Simulation summary

r²SCAN run on monoclinic Pb5Se7Sn2 [C2/m], P substitutional on Se (P_Se) (site 4 of 4), sublattice concentration 1/14 finished: lattice constant a = 7.450 angstrom, lattice parameter b = 30.55 angstrom, lattice constant c = 4.287 angstrom, doped-site bond distance d_avg, averaged over the 6 nearest neighbours = 2.911 angstrom, lattice volume change on a per-atom basis = -1.247 %
HSE06 run on rhombohedral Ge2Si4Sn [R3m], neutral missing Si atom (v_Si) (site 2 of 8), 42 atoms/cell finished: calculated HOMO-LUMO energy gap ΔEHL = 0.000 eV
HSE06+D3 run on trigonal MgI2 (magnesium iodide) [P3m1] finished: lattice constant a = 4.152 angstrom, lattice constant c = 21.25 angstrom, ρ_calc = 4.366 g cm⁻³, mean nearest-neighbour distance = 2.915 angstrom, mean interlayer distance = 7.084 angstrom [experiment: MgI2 (P-3m1): density 4.43 g/cm³ (observed density)]
LDA run on monoclinic F4O2OsRb2 [C2/m] (remark: doubtful) finished: CBM effective mass = 3.72 m_0